Computed values

amorphous In-Ga oxide (In:Ga = 3:1), In atom (bonded to 6 O at 2.05 to 2.49 Å), defect-free, quenched sample 7 | r2SCAN with semicore states (remark: such values missed their lab check, which had only other elements; a learned potential made the glass) | ¹¹⁵In NMR quadrupolar coupling parameter C_Q -216 MHz
theta-alumina, H_i–V_Al center, charge -1, spin 1/2, on the Al site with 4 O at a mean 1.77 Å, about Cs symmetry, nucleus: Al with 6 O at 1.87 to 1.97 Å, part of the defect, 3.56 Å from the atom with the most spin | HSE | quadrupole coupling constant CQ(²⁷Al) 6.26 MHz | η 0.48 | local spin population from Voronoi analysis 0.000 electrons
fluorinated monoclinic HfO2(-111), with 18.3 F per nm², then modified (O replaced by 2 F: 2.3 per nm²), recoil ejection of HfF from the surface, outward-normal kick to the whole HfF group, 4 Hf-F and 1 Hf-O bonds to the surface, Hf 2.01 Å below the highest atom, 1.31 nm² cell, 0 K | HSE06 on r2SCAN geometries (remark: not checked against measurements) | E_removal (neutral HfF to infinite separation, unrelaxed) 21.14 eV
ferroelectric Pca21-phase ZrO2 with uncompensated V_O (3.12% of O sites), (001) film, biaxial strain of -2%, Zr32O62 cell, homogeneous reversal via Pbcm in which oxygen passes through the cation planes | r2SCAN+rVV10 (remark: not checked against measurements) | ferroelectric switching energy barrier 102.4 meV per formula unit | energy of the switched state relative to the initial state, with the dopant sites unchanged 2.1 meV per formula unit | switched charge density along c divided by two (Ps) 63.3 μC/cm²
hydroxylated (111) surface of bixbyite-type In2O3 with a bridging OH coverage of 3.4 nm⁻², surface In atom (bonded to 5 O, and to N of the adsorbate; 1.5 Å below the adsorbate-free surface's top heavy atom) beside the adsorbed product of the step O-H* + Ta(NMe2)5 → O-Ta(NMe2)4* + HNMe2, adsorbate coverage of 0.56 per nm² | r2SCAN ΔSCF on r2SCAN+rVV10 geometries (remark: its lab check passed, but had no case like this; the product may have lower forms) | indium 3d5/2 core-electron binding energy shift (ΔCEBE) from the same level in the substrate 0.14 eV | initial-state component of the In 3d5/2 binding energy shift with respect to the substrate line 0.20 eV | final-state (screening) contribution to the In 3d5/2 binding energy shift from the substrate line -0.06 eV
Al(iPr-amd) adsorbed on Al/Cu-terminated η2-CuAl(001) (axes b < c < a), iPr-amd: N,N'-diisopropylacetamidinate | rev-vdW-DF2 | net QTAIM charge on the adsorbate -0.12 e | ΔWF on adsorption, 1.48 nm² per adsorbate -0.97 eV | maximum harmonic vibrational wavenumber of the adsorbate 3056 cm^-1
amorphous oxide of In and Ga in the atomic ratio 1:2, O atom (bonded to 3 In and 1 Ga; to 2 In and 1 Ga without the defect; 2.42 Å from the defect) at interstitial H (charge -1; as a hydroxyl; nearest metals Ga at 2.3 Å, Ga at 2.5 Å, In at 2.5 Å, Ga at 2.9 Å and In at 3.0 Å) | r²SCAN (remark: not checked against measurements; a learned potential made the glass; metals trap two of the electrons, and in HSE06 such forms are almost never as stable as charge +1; includes a lasting rearrangement of the glass; without the cell's charged background, about 0.2 eV higher per unit of positive charge; with the core hole its sign may differ) | initial-state ΔBE(O 1s) vs. the O mean in the defect-free film 0.07 eV | initial-state ΔBE(O 1s) vs. the same atom without the defect 0.36 eV
the reaction HfF2* + H* → HfF* + HF* on Si-terminated HfSi(210) (axes b < c < a) | r2SCAN+rVV10//rev-vdW-DF2 (remark: the same calculation in rev-vdW-DF2 missed its lab check) | activation barrier with respect to the separately adsorbed reactants 2.82 eV
clean Pt(111), S atom (bonded to H and C, and to Pt of the surface) of intact adsorbed EtSH, adsorbate coverage of 0.94 per nm² | PBEsol ΔSCF on r2SCAN+rVV10 geometries (remark: not checked against measurements) | core-level S 2p3/2 binding-energy shift (relative to S bonded to H and C in gaseous EtSH, after adding the adsorbate-free surface's work function) 0.05 eV
initially bare Si(111), with adatoms and rest atoms (2×2), after adsorbing 5.2 F per nm², reaction HF(g) → F(surface) + 1/2 H2(g), 1.53 nm² cell | r2SCAN+rVV10 (remark: this method missed its lab check on metals; a rebuilt layer, which a real surface needn't reach) | ΔEr averaged over coverage from 0 to this value -1.97 eV
CH3CH(CH3)OH(ad) → CH3CH(CH2)OH(ad) + H(ad) on Cp/Ru(0001) (Cp precoverage 1.9 × 10¹⁴ cm⁻²), supercell area of 1.59 nm² | rev-vdW-DF2 (remark: this method missed its lab check on clean surfaces' barriers; the clean surface's cell may differ in width) | transition-state energy relative to that on the clean surface, both referenced to the gas phase 0.30 eV
aqueous cleavage of the Si-O bond of Si(OH)2-O in the ring Si(OH)2O(SiH2O)3 (a cluster model of SiO2) by two HF, associative mechanism, 3 additional explicit waters, preformed etchant complex at 1 mol/L | ωB97M-V/SMD//B3LYP-D4 (remark: this method missed its lab check) | relative electronic energy of the product complex (separated reactants set to zero) -50.0 kJ/mol
cluster of 5 Sn atoms on the bare GaAs(110) surface, lowest-energy structure lying parallel to the surface | r2SCAN+rVV10 (remark: the flat form isn't level) | r_min(Sn-Sn) within the cluster 2.82 Å | minimum distance to surface As atoms 2.67 Å | qB(cluster) 1.24 e | sum of the Hirshfeld spin moments of the cluster atoms 0.0 μ_B | adhesion energy of the cluster to the support, without cluster relaxation energy (positive = attractive) 8.30 eV
initially bare Cu(100), then modified (added Cl: 7.9 per nm²), recoil ejection of CuCl from the surface, kick along the outward normal to the group CuCl as a whole with ligands that it shared with its neighbours, which has 8 Cu-Cu, 1 Cu-Cl and 3 Cl-Cu bonds to the surface and whose Cu lies 1.66 Å below the highest atom, 1.01 nm² cell at 0 K, one trajectory after a recoil of 6.533 eV | r2SCAN molecular dynamics | E_kin,⊥(CuCl) at t = 129.41 fs 2.34 eV | E_kin,⊥(CuCl) at t = 154.88 fs 1.86 eV | E_kin,⊥(CuCl) at t = 179.69 fs 1.44 eV | E_kin,⊥(CuCl) at t = 212.71 fs 0.92 eV | E_kin,⊥(CuCl) at t = 257.17 fs 0.66 eV
the aqueous cleavage of the Zr-N bond of ZrF3-NH2 (a cluster model of the oxidised surface of a nitride of Zr) by HF2⁻, 3 further explicit waters, etchant at 1 mol/L, a path on which the metal first binds the new group | PBE0-D3(BJ)/SMD//B3LYP-D4 (remark: this method missed its lab check; includes the metal's uptake of water; the metal may hold too few waters) | G_rel of the reactant complex (RC) at 25 °C, with the infinitely separated reactants set to zero -126.0 kJ/mol | Gibbs energy of activation for TS1 measured from the separated reactants (Zr-F formation and H transfer, 25 °C) -97.2 kJ/mol | Gibbs free energy of the first intermediate (bond intact, new non-water ligand on the metal) relative to the separated reactants at 25 °C -156.7 kJ/mol | Gibbs energy at 25 °C of the second transition state, where the zirconium–fluorine bond forms, referenced to infinitely separated reactants -128.3 kJ/mol | G(INT2) − G(separated reactants) at 25 °C (bond intact, new non-aqua ligand on the metal) -188.8 kJ/mol | Gibbs energy ΔG of the Zr–N bond-breaking transition state TS3 at 25 °C referenced to infinitely separated reactants -142.0 kJ/mol
amorphous In-Ga oxide (In:Ga = 1:1), Ga atom (bonded to 4 O; 2.62 Å from the defect) at an O vacancy with one H 2.1 Å away (charge -1; as H on metal; the missing O was bonded to 2 In and 1 Ga; the metals nearest to the vacant site are Ga at 1.6 Å, In at 2.0 Å, In at 2.2 Å, In at 3.7 Å and Ga at 3.7 Å) | r²SCAN (remark: not checked against measurements; a learned potential made the glass; it may ionize in a larger cell; metals trap two of the electrons, and in HSE06 such forms are almost never as stable as charge +1; without the cell's charged background, about 0.2 eV higher per unit of positive charge; with the core hole its sign may differ) | initial-state ΔBE(Ga 1s) vs. the Ga mean in the defect-free film 0.16 eV | initial-state ΔBE(Ga 1s) vs. the same atom without the defect -0.02 eV
Rh (Fm-3m), adsorbed atomic H on the (111) surface, unreconstructed, with the B step (close-packed, with a triangular microfacet), on the vicinal (332) surface with terraces 12.3 Å wide, one H per 8.0 Å of step | r2SCAN+rVV10 on rescaled PBEsol geometries (remark: this method missed its lab check; run without spin, though the metal is nearly magnetic; the binding is too near zero to tell its sign) | E_terrace − E_step (total energies at the most stable site of each kind, positive if the step is preferred) 0.03 eV | shift in step-edge energy per unit length for terrace-to-step transfer of hydrogen -4 meV/Å | log₁₀(θ_step/θ_terrace) for the most favorable step and terrace sites in the dilute Boltzmann limit at 25 °C 0.5 | log₁₀(θ_step/θ_terrace) for the most favorable step and terrace sites in the dilute Boltzmann limit at 200 °C 0.3 | log₁₀(θ_step/θ_terrace) for the most favorable step and terrace sites in the dilute Boltzmann limit at 400 °C 0.2
Zn replacing Al near the interface of an amorphous Al2O3 layer on amorphous InGa3Zn2O8, 1.3 Å into the amorphous Al2O3 from interface 2, at a site bonded to 4 O, Fermi level at the VBM of amorphous InGa3Zn2O8, against hcp Zn and fcc Al | r²SCAN (remark: one site in one model; not checked against measurements) | E^f (q = -1) 6.30 eV
reaction of HCl with InCl2(H2O)–OIn(OH)2(H2O) (model compound for In2O3) that cleaves the In–O linkage in aqueous solution, 3 additional explicit water molecules, 1 M preassociated etchant, incoming ligand binds to the metal first | r2SCAN-D4/SMD//B3LYP-D4 (remark: this method missed its lab check; the metal has fewer neighbors than in many solids, so may react far more easily than its film; the metal may hold too few waters; ωB97M-V's barriers on metals are below measured ones; forms with a further bridge, which can be much lower, were left out) | activation free energy at 25 °C (largest rise from the reactants or any earlier minimum) 37.6 kJ/mol | base-10 logarithm of the per-bond Eyring rate in s⁻¹ at 25 °C and a pre-associated etchant concentration of 1 mol L⁻¹ 6.2
zinc-blende BP (F-43m), Ca on B's site | G₀W₀@r2SCAN + r2SCAN relaxation energies (remark: not converged with the cell's size; not checked against measurements) | donor level (1+/0) above Ev 1.02 eV | acceptor ionization energy (0/1-) 1.61 eV
bare Ir(111), C atom (bonded to H, 2 C and Hf) of intact adsorbed HfCp(NMe2)3, coverage 0.98 per nm² | r2SCAN+rVV10 (remark: partly dissociated, with a bond stretched by over 18%) | d(C–H) 1.09 Å | shortest C–C bond 1.36 Å | maximum C–C bond length 1.47 Å | d(C–Hf) 2.83 Å | z coordinate relative to the highest non-hydrogen atom of the slab without adsorbate 3.0 Å
wurtzite GaN (P63mc), Cd on Ga's site next to In on Ga's site, charge 0, spin 1/2, about Cs symmetry, nucleus: Ga with 4 N at 1.89 to 1.95 Å, 3.91 Å from the atom with the most spin, mean of 2 alike | PBEsol on HSE06 geometries | nuclear quadrupole coupling constant (NQCC) of gallium-69 -9.42 MHz | local spin population from Voronoi analysis 0.000 electrons
ZnInGaO4 (R3m), K on In's site, ordered model, charge -2, no free-carrier scattering, 1e20 defects/cm³ | r2SCAN + T-matrix and Boltzmann transport (remark: this method missed its lab check on dopants that give free carriers; the defect's scattering is probably a little low; the real, disordered material conducts heat much less well) | lattice thermal conductivity perpendicular to the c axis at 300 K 23.4 W/(m·K) | κL ∥ c at 300 K 15.7 W/(m·K)
polar orthorhombic (Pca21) ZrO2 with Ce on 6.25% of the cation sites, (111) film at +1% biaxial strain, one quasi-random Zr30Ce2O64 cell, uniform polarization reversal with the polar and spacer layers swapping roles | r2SCAN+rVV10 | anion switching displacement relative to the cations (mean) 0.537 Å | mean effective charge of an anion over its switching displacement -1.96 e